First-principles data

substitutional Zn on Ni sites at the Σ3 (111)[1$\bar{1}$0] STGB in CsCl-structured NiAl, 3.52 solute atoms per nm² / r2SCAN / shortest Zn-Ni distance 2.32 Å / shortest Zn-Al distance 2.53 Å / Bader charge of the Zn solute -1.00 e / expansion normal to the boundary, relative to the clean one 0.12 Å